Calculated properties

HSE06 ΔSCF on r²SCAN+rVV10 geometries gives a surface O atom (bonded to 2 Hf, and to Mo of the adsorbate; 0.2 Å above the adsorbate-free surface's top heavy atom) beside intact adsorbed MoO2Cl2 on HfO₂(1̄11) (monoclinic, clean surface) (surface coverage 0.76 nm⁻²) (remark: its lab check passed, but had no case like this) an O 1s binding energy (referenced to the vacuum level of the adsorbate-free surface, calibrated to one measured line) of 535.82 eV and a binding energy offset of the oxygen 1s photoemission peak from the substrate's own peak of 0.33 eV.

r²SCAN ΔSCF on r²SCAN+rVV10 geometries gives an O atom (in a molecule with no bond to the surface; bonded to C; accepting 2 H bonds from O) of intact adsorbed acetone on amorphous SiO₂ surface with OH at an areal density of 4.1 nm⁻² (surface coverage 0.69 nm⁻²) (remark: its lab check passed, but had no case like this; one small patch, and a learned potential made the glass; the surface is metastable, as it has a lower form; at best metastable, as a reacted form is lower) an O 1s binding energy (referenced to the vacuum level of the adsorbate-free surface, calibrated to one measured line) of 538.54 eV, a binding energy offset of the oxygen 1s photoemission peak from the substrate's own peak of 0.33 eV, an initial-state O 1s chemical shift referenced to the substrate signal of 0.43 eV and a ΔBE_final(O 1s) vs. substrate peak of -0.10 eV.

r²SCAN ΔSCF on r²SCAN+rVV10 geometries gives an O atom (in CO; bonded to C) of reacted COS (split into CO (on Ru) and S (on Ru)) on uncovered (0001) face of ruthenium (surface coverage 0.99 nm⁻²) (remark: its lab check passed, but had no case like this; other products may be lower) an O 1s core-level binding energy (CLBE, Fermi-level reference, aligned to one measured peak) of 531.72 eV.

HSE06 ΔSCF on r²SCAN+rVV10 geometries gives a surface O atom (bonded to H and 2 Al; donating an H bond to O; 2.5 Å below the adsorbate-free surface's top heavy atom) beside intact adsorbed thiophene on amorphous Al₂O₃ surface with OH at an areal density of 7.2 nm⁻² (surface coverage 0.90 nm⁻²) (remark: its lab check passed, but had no case like this; one small patch, and a learned potential made the glass; the surface is metastable, as it has a lower form; a bond of the surface opens) an O 1s binding energy (referenced to the vacuum level of the adsorbate-free surface, calibrated to one measured line) of 537.65 eV and a binding energy offset of the oxygen 1s photoemission peak from the substrate's own peak of 1.66 eV.